Calculated properties

Calculations on a 2D slab of ordered AlSe0.5S0.5 [P63mc, hexagonal] (3 layers) with PBE+D3 yield a me* of 0.50 mₑ.